Computed values

[r²SCAN+U] MnNb₂O₆ (P4₂/mnm): magnetic moment per atom = 0.00 Bohr magnetons per atom
[linear response in PBEsol] V3BN (Cmcm): λe-ph = 0.37
[r²SCAN+rVV10] AgKS (Pnma): ΔHf = -0.77 eV per atom
[HSEsol] KVWO6 (Cc): calculated energy gap = 3.69 eV